Calculated properties

(110) orthorhombic SnSiO4 surface [C2221, orthorhombic], d_slab = 15.3 Å / r²SCAN+D3(BJ) / electron affinity (EA) 5.5 eV
CoNi3Si8 [Cmmm], Ag substituting for Ni (site 1 of 2), 1 in 6 / DFT (PBE) / DOS near EF (about ±0.4 eV) 0.283 states/eV per atom
(10-11) trigonal CaZn2As2 surface [P-3m1, trigonal], d_slab = 6.4 Å / HSE06@PBE / computed direct gap Eg,dir 1.628 eV
orthorhombic Ta2O5 [Cmmm, orthorhombic] / optB88-vdW (remark: doubtful: it includes the strain energy of another functional's geometry) / E_f -3.1 eV/atom; vs experiment: Ta2O5 (phase not stated): formation enthalpy = -2090 kJ/mol, or -3.09 eV/atom (298 K)
rhombohedral Pb2STe [R-3m, rhombohedral], Te-site Bi, 1/7 substitution / SevenNet-0 (machine-learned potential) / substitution energy 1.2 eV
cubic Ba2ZnWO6 [Fm-3m, cubic] / DFT (PBE) / computed width of the largest electronic gap close to EF 3.015 eV / computed HOMO-LUMO gap 3.015 eV
Lu2IrAgBi2 [R3m], Ru substituting for Ir, 1 in 4 / DFT (PBEsol) / DOS near EF (about ±0.4 eV) 0.225 states/eV per atom
(100) orthorhombic AgCuS surface [Cmcm, orthorhombic], d_slab = 7.8 Å / DFT (PBEsol) / mean distance to the closest neighbouring atom 2.254 Å / slab thickness d between the centres of the outermost atoms 6.599 Å / separation of the closest pair of atoms 2.138 Å